First-principles data

When monoclinic In2Sb2SeS in Pm is calculated with r2SCAN+rVV10 (remark: doubtful: it includes the strain energy of another functional's geometry), the energy of mixing from InSbSe and InSbS in the Pm structure is -2.266 meV/atom.